* a-InGaZnO4 (cooling rate 3 K/ps), Ga atom (bonded to 4 O; 3.91 Å from the defect) at an O vacancy holding two H (charge +2; as one H on metal and a hydroxyl; the missing O was bonded to 2 In and 2 Zn; nearest metals In at 2.1 Å, In at 2.1 Å, Zn at 2.2 Å, Zn at 2.5 Å and Ga at 3.4 Å): DFT-r2SCAN (remark: such values missed their lab check; a learned potential made the glass) ⁷¹Ga quadrupolar coupling constant C_Q 12.2 MHz, ηQ 0.56
* amorphous In-Ga oxide (In:Ga = 1:1), Ga atom (bonded to 4 O; to 5 O without the defect; 2.53 Å from the defect) at an O vacancy with one H 2.1 Å away (charge -1; as H on metal; the missing O was bonded to 1 In and 2 Ga; the metals nearest to the vacant site are Ga at 1.4 Å, In at 1.7 Å, Ga at 2.5 Å, Ga at 3.4 Å and Ga at 3.4 Å): DFT-r2SCAN (remark: such values missed their lab check; a learned potential made the glass; the structure isn't a minimum in HSE06; metals trap two of the electrons, and in HSE06 such forms are almost never as stable as charge +1) ⁷¹Ga quadrupolar coupling constant C_Q 29.0 MHz, ηQ 0.68
* amorphous indium gallium zinc oxide with an atomic ratio of In:Ga:Zn = 2:3:1, Ga atom (bonded to 5 O; 2.35 Å from the defect) at interstitial H (charge -1; as a hydroxyl; nearest metals Ga at 2.3 Å, In at 2.7 Å, In at 2.8 Å, In at 3.1 Å and Ga at 3.2 Å): HSE06 on r2SCAN geometries (remark: such values missed their lab check; a learned potential made the glass; it may ionize in a larger cell; metals trap two of the electrons, and in HSE06 such forms are almost never as stable as charge +1) ⁷¹Ga quadrupolar coupling constant C_Q 13.3 MHz
* amorphous indium gallium oxide with an atomic In:Ga ratio of 1:2, Ga atom (bonded to 5 O at 1.84 to 2.22 Å), quenched, defect-free, sample ID 5: r2SCAN with semicore states (remark: such values missed their lab check; a learned potential made the glass) ⁷¹Ga quadrupolar coupling constant C_Q -20.5 MHz
* non-crystalline Ga2O3, Ga atom (bonded to 4 O at 1.81 to 1.89 Å), quenched, defect-free, sample ID 7: r2SCAN with semicore states (remark: such values missed their lab check; a learned potential made the glass) ⁷¹Ga quadrupolar coupling constant C_Q 22.1 MHz
* amorphous indium gallium zinc oxide with an atomic ratio of In:Ga:Zn = 1:3:2, Ga atom (bonded to 5 O; 3.18 Å from the defect) at an O vacancy with one H 3.9 Å away (charge -1; as H on metal; the missing O was bonded to 1 Ga and 3 Zn; the metals nearest to the vacant site are Ga at 1.6 Å, Zn at 1.6 Å, Ga at 2.0 Å, Ga at 3.2 Å and Ga at 3.3 Å): DFT-r2SCAN (remark: such values missed their lab check; a learned potential made the glass; it may ionize in a larger cell; metals trap two of the electrons, and in HSE06 such forms are almost never as stable as charge +1) ⁷¹Ga quadrupolar coupling constant C_Q 17.2 MHz, ηQ 0.86
* amorphous In-Ga-Zn oxide (In:Ga:Zn = 1:4:1), Ga atom (bonded to 4 O; to 5 O without the defect; 2.40 Å from the defect) at an O vacancy (charge 0; the missing O was bonded to 3 Ga and 1 Zn; nearest metals Ga at 1.4 Å, Ga at 1.8 Å, Ga at 2.4 Å, Zn at 2.5 Å and Ga at 3.7 Å): LAK on r2SCAN geometries (remark: such values missed their lab check; a learned potential made the glass) ⁷¹Ga quadrupolar coupling constant C_Q -16.0 MHz
* amorphous gallium zinc oxide with an atomic Ga:Zn ratio of 5:1, Ga atom (bonded to 4 O at 1.84 to 1.88 Å), quenched, defect-free, sample ID 5: r2SCAN with semicore states (remark: such values missed their lab check; a learned potential made the glass) ⁷¹Ga quadrupolar coupling constant C_Q -12.4 MHz
* amorphous indium gallium zinc oxide with an atomic ratio of In:Ga:Zn = 10:1:1, Ga atom (bonded to 4 O; 3.72 Å from the defect) at an O vacancy (charge +2; the missing O was bonded to 2 In and 1 Zn; nearest metals Zn at 1.7 Å, In at 2.5 Å, In at 2.6 Å, In at 3.4 Å and In at 3.5 Å): HSE06 on r2SCAN geometries (remark: such values missed their lab check; a learned potential made the glass) ⁷¹Ga quadrupolar coupling constant C_Q 14.4 MHz
* amorphous indium gallium zinc oxide with an atomic ratio of In:Ga:Zn = 3:2:1, Ga atom (bonded to 4 O; 2.91 Å from the defect) at an O vacancy holding two H (charge 0; as two H on metals; the missing O was bonded to 2 In and 1 Ga; nearest metals Ga at 2.0 Å, In at 2.0 Å, In at 2.2 Å, Ga at 3.2 Å and Ga at 3.4 Å): HSE06 on r2SCAN geometries (remark: such values missed their lab check; a learned potential made the glass) ⁷¹Ga quadrupolar coupling constant C_Q 24.3 MHz
* amorphous indium gallium zinc oxide with an atomic ratio of In:Ga:Zn = 2:1:2, Ga atom (bonded to 4 O at 1.79 to 1.94 Å), quenched, defect-free, sample ID 7: LAK on r2SCAN geometries (remark: such values missed their lab check; a learned potential made the glass) ⁷¹Ga quadrupolar coupling constant C_Q 33.0 MHz
* amorphous gallium zinc oxide with an atomic Ga:Zn ratio of 1:1, Ga atom (bonded to 5 O at 1.86 to 2.23 Å), quenched, defect-free, sample ID 4: LAK on r2SCAN geometries (remark: such values missed their lab check; a learned potential made the glass) ⁷¹Ga quadrupolar coupling constant C_Q -16.5 MHz
* amorphous indium gallium zinc oxide with an atomic ratio of In:Ga:Zn = 1:2:1, Ga atom (with a share of the trapped electrons; neighbours O at 1.88, 1.89 and 1.92 Å; nearest metal Zn at 2.35 Å; 3.81 Å from the defect) at interstitial H (charge -1; as a hydroxyl; nearest metals Ga at 2.2 Å, Zn at 2.4 Å, Zn at 2.5 Å, Ga at 2.5 Å and Zn at 2.6 Å): HSE06 on r2SCAN geometries (remark: such values missed their lab check; a learned potential made the glass; metals trap two of the electrons, and in HSE06 such forms are almost never as stable as charge +1; includes a lasting rearrangement of the glass) ⁷¹Ga quadrupolar coupling constant C_Q -22.3 MHz, ηQ 0.46
* amorphous indium gallium oxide with an atomic In:Ga ratio of 1:5, Ga atom (bonded to 5 O at 1.83 to 2.02 Å), quenched, defect-free, sample ID 3: LAK on r2SCAN geometries (remark: such values missed their lab check; a learned potential made the glass) ⁷¹Ga quadrupolar coupling constant C_Q -14.9 MHz
* amorphous indium gallium zinc oxide with an atomic ratio of In:Ga:Zn = 5:1:3, Ga atom (bonded to 4 O; 3.57 Å from the defect) at an O vacancy with one H 2.5 Å away (charge -1; as H on metal; the missing O was bonded to 2 In, 1 Ga and 1 Zn; the metals nearest to the vacant site are In at 1.8 Å, In at 1.9 Å, In at 2.7 Å, In at 3.3 Å and Ga at 3.6 Å): HSE06 on r2SCAN geometries (remark: such values missed their lab check; a learned potential made the glass; it may ionize in a larger cell; metals trap two of the electrons, and in HSE06 such forms are almost never as stable as charge +1) ⁷¹Ga quadrupolar coupling constant C_Q 14.4 MHz
* amorphous indium gallium zinc oxide with an atomic ratio of In:Ga:Zn = 2:1:1, Ga atom (bonded to 4 O at 1.81 to 1.95 Å) (the higher in coupling of 2 such), quenched, defect-free, sample ID 8: r2SCAN with semicore states (remark: such values missed their lab check; a learned potential made the glass) ⁷¹Ga quadrupolar coupling constant C_Q 24.7 MHz
* amorphous In-Ga oxide (In:Ga = 2:1), Ga atom (bonded to 4 O at 1.83 to 1.90 Å), defect-free, quenched sample 6: LAK on r2SCAN geometries (remark: such values missed their lab check; a learned potential made the glass) ⁷¹Ga quadrupolar coupling constant C_Q 9.9 MHz
* amorphous gallium zinc oxide with an atomic Ga:Zn ratio of 2:1, Ga atom (bonded to 5 O; to 4 O without the defect; 3.91 Å from the defect) at interstitial H (charge -1; as a hydroxyl; nearest metals Ga at 2.4 Å, Zn at 2.5 Å, Ga at 2.7 Å, Zn at 2.8 Å and Ga at 2.9 Å): HSE06 on r2SCAN geometries (remark: such values missed their lab check; a learned potential made the glass; metals trap two of the electrons; includes a lasting rearrangement of the glass) ⁷¹Ga quadrupolar coupling constant C_Q 12.2 MHz
* amorphous gallium zinc oxide with an atomic Ga:Zn ratio of 1:5, Ga atom (neighbours O at 1.81, 1.82 and 1.82 Å; H at 1.74 Å; nearest metal Ga at 3.03 Å; 1.74 Å from the defect) at an O vacancy holding one H (charge +1; as H on metal; the missing O was bonded to 2 Ga and 1 Zn; nearest metals Ga at 1.9 Å, Ga at 2.0 Å, Zn at 2.6 Å, Zn at 3.0 Å and Zn at 3.4 Å): HSE06 on r2SCAN geometries (remark: such values missed their lab check; a learned potential made the glass) ⁷¹Ga quadrupolar coupling constant C_Q 30.6 MHz, ηQ 0.51
* amorphous indium gallium zinc oxide with an atomic ratio of In:Ga:Zn = 2:1:3, Ga atom (bonded to 5 O at 1.90 to 2.14 Å), quenched, defect-free, sample ID 7: LAK on r2SCAN geometries (remark: such values missed their lab check; a learned potential made the glass) ⁷¹Ga quadrupolar coupling constant C_Q 19.7 MHz
* amorphous indium gallium zinc oxide with an atomic ratio of In:Ga:Zn = 4:2:3, Ga atom (bonded to 4 O; 2.44 Å from the defect) at an O vacancy with one H 2.2 Å away (charge -1; as H on metal; the missing O was bonded to 2 In and 2 Ga; the metals nearest to the vacant site are In at 1.5 Å, Zn at 1.7 Å, In at 2.3 Å, Ga at 2.8 Å and Ga at 3.7 Å): LAK on r2SCAN geometries (remark: such values missed their lab check; a learned potential made the glass; metals trap two of the electrons, and in HSE06 such forms are almost never as stable as charge +1) ⁷¹Ga quadrupolar coupling constant C_Q 19.6 MHz